Task: estimate the transition-state theory on optB88-vdW//r2SCAN+rVV10 result for the reaction Ru(tmm)(CO)3 → Ru(tmm)(CO)2* + CO* (Ru(tmm)(CO)3 = tricarbonyl(trimethylenemethane)ruthenium) at a full inhibitor layer of butanethiol (bound by BuSH → C4H9S* + ½ H2; 5.9 per nm²), less one molecule per cell, on bare copper(100) (1.01 nm² surface unit cell, gas-phase pressure of 10 Pa) (remark: not checked against measurements; a product has no bond to the surface, and might desorb; the reference layer relaxed to a lower form; with estimated vibrations).
Answer: log10 of the rate constant of the reverse reaction in s⁻¹ at 250 °C 11.9

Task: estimate the ωB97M-V//r2SCAN+rVV10 result for an inhibitor layer of benzoic acid (bound by PhCOOH + OH* → C7H5O2* + H2O) on amorphous HfO2 with 6.7 OH per nm² (1.19 nm² cell) (remark: r2SCAN+rVV10 missed its lab check on layers' densities and losses; one patch of a glass that a learned potential made).
Answer: incremental reaction energy per molecule from 0 to 0.8 molecules per nm² -0.80 eV

Q: What does r2SCAN+rVV10 give for the reaction Mn(EtCp)2 → C14H17Mn* + H* (by C-H scission; Mn(EtCp)2 = bis(ethylcyclopentadienyl)manganese) on bare ruthenium(0001) (1.01 nm² supercell) (remark: crowded by its periodic images)?
A: The Bader partial charge on the reacting Ru atom in the transition-state structure is 0.10 e, the Bader partial charge on the reacting C atom in the transition-state structure is -0.26 e and the Bader partial charge on the reacting H atom in the transition-state structure is -0.04 e.

Q: What does transition-state theory on r2SCAN+rVV10 give for the reaction [C6H6N]* + HfCp2Me2 → Me* + [C6H6N]Hf(C5H5)2Me* (HfCp2Me2 = bis(cyclopentadienyl)dimethylhafnium) at a full inhibitor layer of aniline (bound by aniline → C6H6N* + ½ H2; 2.7 per nm²) on bare W(110) (1.48 nm² cell, gas at 10 Pa) (remark: not checked against measurements; from a constrained structure, not a true saddle; its electronic state is in doubt; with estimated vibrations)?
A: The log₁₀ of the Arrhenius prefactor for the surface reaction starting from the adsorbed state, in s⁻¹, at 250 °C is 10.0, the log10 of the rate constant from the adsorbed state in s⁻¹ at 250 °C is 12.2 and the log₁₀ of the forward reaction rate per surface site (s⁻¹) at 250 °C, back reaction ignored is 4.1.

Task: estimate the transition-state theory on rev-vdW-DF2//r2SCAN+rVV10 (no better than guessing on published processes) result for the initial uptake of tricarbonyl(trimethylenemethane)ruthenium with no inhibitor on Ru(0001), with a full layer of H in fcc hollows versus amorphous SiO2 with 4.1 OH per nm² (precursor at 10 Pa) (remark: this method missed its lab check on sticking probabilities; first steps on ideal surfaces, not a film's selectivity; one patch of a glass that a learned potential made; the reference surface relaxed to a lower form; the slab has a lower form; this approach missed its lab check on selectivity).
Answer: log₁₀ of the ratio of uptake rates, H-covered Ru to SiO2, at 150 °C -9.2

Task: estimate the transition-state theory on ωB97M-V//r2SCAN+rVV10 result for the reaction O-H* + GaCl3 → O-GaCl2* + HCl on a-Al2O3 slab with 7.2 surface OH per nm² (1.11 nm² surface unit cell, gas-phase pressure of 10 Pa) (remark: r2SCAN+rVV10 missed its lab check on sticking probabilities; includes a surface proton's move; one patch of a glass that a learned potential made; other bonds change too; the saddle covers only part of the step; the slab has a lower form).
Answer: log10(net TOF / s⁻¹) at 150 °C, without competing reactions -3.5, log10(net TOF / s⁻¹) at 250 °C, without competing reactions -0.6, log10(net TOF / s⁻¹) at 350 °C, without competing reactions 1.5 and log10(net TOF / s⁻¹) at 450 °C, without competing reactions 2.9

Task: estimate the r2SCAN+rVV10 result for the reaction Ge-H* + RuO4 → Ge-(RuO4·H)* on Ge(100)-(2×1), with one H on each dimer atom (1.28 nm² cell) (remark: this method missed its lab check on barriers; a lower path may exist; an electron probably moves on adsorption; the path was followed in a higher electronic state).
Answer: reaction barrier from the adsorbed state 0.17 eV

Q: What does transition-state theory on optB88-vdW//r2SCAN+rVV10 give for the reaction O-H* + Ru(EtCp)(NC4H4) → O-Ru(NC4H4)* + EtCpH (Ru(EtCp)(NC4H4) = (ethylcyclopentadienyl)(pyrrolyl)ruthenium) on native oxide of molybdenum, modeled as amorphous MoO3 with 4.1 OH per nm² (1.46 nm² surface unit cell, gas-phase pressure of 10 Pa) (remark: r2SCAN+rVV10 missed its lab check on sticking probabilities; one patch of a glass that a learned potential made)?
A: The log10(net TOF / s⁻¹) at 150 °C, without competing reactions is -6.2, the log10(net TOF / s⁻¹) at 250 °C, without competing reactions is -2.0, the log10(net TOF / s⁻¹) at 350 °C, without competing reactions is -1.2 and the log10(net TOF / s⁻¹) at 450 °C, without competing reactions is -1.1.

Task: estimate the transition-state theory on r2SCAN+rVV10 result for the reaction O-H* + Al(iBu)3 → O-Al(iBu)2* + isobutane (Al(iBu)3 = triisobutylaluminium) at a full inhibitor layer of (dimethylamino)trimethylsilane (bound by SiMe3(NMe2) + H* → SiC3H9* + C2H7N; 2.8 per nm²), less one molecule per cell, on a-SiO2 slab with 4.1 surface OH per nm² (1.45 nm² surface unit cell, gas-phase pressure of 10 Pa) (remark: not checked against measurements; one patch of a glass that a learned potential made; the slab has a lower form; with estimated vibrations).
Answer: log10(net TOF / s⁻¹) at 150 °C, without competing reactions 0.9, log10(net TOF / s⁻¹) at 250 °C, without competing reactions 0.0 and log10(net TOF / s⁻¹) at 350 °C, without competing reactions -0.6

Task: estimate the transition-state theory on r2SCAN+rVV10 result for bis(ethylcyclopentadienyl)ruthenium adsorbed on a full inhibitor layer of 3-hexyne (bound by hexyne + H* → C6H11*; 2.8 per nm²), less one molecule per cell, on wurtzite CoO(0001) with 5.7 bridging OH per nm² (a model of cobalt's native oxide) (1.40 nm² cell, gas at 10 Pa) (remark: not checked against measurements; with estimated vibrations).
Answer: log10(θ) at adsorption-desorption equilibrium for the intact molecule, 250 °C, reactions ignored -6.2

Q: What does transition-state theory on optB88-vdW//r2SCAN+rVV10 give for tricarbonyl(trimethylenemethane)ruthenium adsorbed on a full inhibitor layer of phenol (bound by phenol → C6H5O* + ½ H2; 5.6 per nm²) on clean (100) surface of TiN (1.78 nm² supercell) (remark: not checked against measurements; with estimated vibrations)?
A: The log10 of the first-order rate constant for molecular desorption in s⁻¹ at 150 °C is 12.6.

Q: What does rev-vdW-DF2//r2SCAN+rVV10 give for MoOCl4 adsorbed on bare rhodium(111) (0.99 nm² supercell) (remark: this method missed its lab check on desorption; a lower, reacted state exists; its electronic state is in doubt; r2SCAN+rVV10's magnetism here may be an artefact)?
A: The non-dissociative adsorption energy (negative if bound) is -3.27 eV.

Q: What does transition-state theory on r2SCAN+rVV10 give for HfCl4 adsorbed on a full inhibitor layer of butylphosphonic acid (bound by BuPO3H2 → PC4H10O3* + ½ H2; 5.4 per nm²) on bare cobalt(0001) (1.47 nm² surface unit cell, gas-phase pressure of 10 Pa) (remark: not checked against measurements; with estimated vibrations)?
A: The log10(θ) at adsorption-desorption equilibrium for the intact molecule, 250 °C, reactions ignored is -10.1.

Q: What does r2SCAN+rVV10 give for the reaction C4H9S* + H2O → BuSH + OH* at a full inhibitor layer of butanethiol (bound by BuSH + OH* → C4H9S* + H2O; 3.8 per nm²) on disordered RuO2 layer on Ru(0001), with 3.8 OH per nm² (a model of ruthenium's native oxide) (1.57 nm² supercell) (remark: a structure isn't fully relaxed; one patch of a glass that a learned potential made)?
A: The Bader partial charge on the reacting S atom in the transition-state structure is -0.16 e, the Bader partial charge on the reacting O atom in the transition-state structure is -1.09 e and the Bader partial charge on the reacting H atom in the transition-state structure is 0.27 e.

Task: estimate the transition-state theory on rev-vdW-DF2//r2SCAN+rVV10 result for the reaction MoO2(acac)* + H2 → MoHO(OH)(acac)* on hydroxylated monoclinic ZrO2(-111), with 4.5 bridging OH per nm², carrying the product of O-H* + MoO2(acac)2 → O-MoO2(acac)* + Hacac (1.33 nm² cell, gas at 10 Pa) (remark: not checked against measurements; with estimated vibrations).
Answer: log10 of the rate constant from the adsorbed state in s⁻¹ at 250 °C -2.2

Q: What does HSE06-D3(BJ)//r2SCAN+rVV10 give for the reaction N-H* + Hf(NEtMe)4 → N-Hf(NEtMe)3* + HNEtMe (Hf(NEtMe)4 = tetrakis(ethylmethylamido)hafnium) on NH2/H-terminated Si(100)-(2×1) (one of each per dimer, all NH2 on the same side of the dimer row) (1.18 nm² supercell) (remark: not checked against measurements)?
A: The reaction energy to the adsorbed products, relative to the separated reactants is -1.37 eV, the E(separated products) − E(separated reactants) is -0.77 eV and the ΔE_des (gaseous product) is 0.60 eV.